First-principles data

Crystal	Symmetry	System	Functional	Remark	ΔE relative to the ferromagnetic (FM) start [meV per Ni atom]
AgNi2AsO6	R3	no spin	MS-B86bl	doubtful: it includes the strain energy of another functional's geometry	500.9
ScPd2Ni	P4/mmm	spins alternating (110) planes	r2SCAN meta-GGA	doubtful: it includes the strain energy of another functional's geometry	14.04
tetragonal Au2NiPd3	P4/mmm, tetragonal	spins alternating (100) planes	r2SCAN meta-GGA	doubtful: it includes the strain energy of another functional's geometry	134.8
tetragonal Ni4Nb2TaHfSi8	I4mm, tetragonal	spins alternating (110) planes	HSE06 hybrid DFT	doubtful: it includes the strain energy of another functional's geometry	111.5
PdNi5	C2/m	no spin	SOGGA	doubtful: it includes the strain energy of another functional's geometry	59.42
orthorhombic Ag5Ni3	Cmmm, orthorhombic	spins alternating (100) planes	MS-PBEl	doubtful: it includes the strain energy of another functional's geometry	-22.79
PtNi	R-3m	spins alternating (0001) planes	BEEF-vdW	doubtful: it includes the strain energy of another functional's geometry	68.14
tetragonal PdNi3	I4/mmm, tetragonal	no spin	OFR2	doubtful: it includes the strain energy of another functional's geometry	81.16
NiO	Fm-3m	no spin	DFT-LDA	doubtful: it includes the strain energy of another functional's geometry	-16.80
cubic In2NiO4	Fd-3m, cubic	spins alternating (001) planes	r2SCAN meta-GGA	doubtful	9.92
orthorhombic InNi5	Cmmm, orthorhombic	spins alternating (100) planes	DFT (PBEsol)	-	4.66
orthorhombic Ni5Si	Pmmn, orthorhombic	spins alternating (100) planes	MS-PBEl	doubtful: it includes the strain energy of another functional's geometry	8.28
tetragonal Ni8Mg	I4/mmm, tetragonal	no spin	N12	doubtful: it includes the strain energy of another functional's geometry	15.84
Ni7Zn3	C2/m	no spin	optB86b-vdW	doubtful: it includes the strain energy of another functional's geometry	4.75
orthorhombic AgNi	Pmma, orthorhombic	spins alternating (100) planes	TM	doubtful: it includes the strain energy of another functional's geometry	11.21
monoclinic GaNiLa2O6	C2/m, monoclinic	no spin	DFT (PBEsol)	-	66.88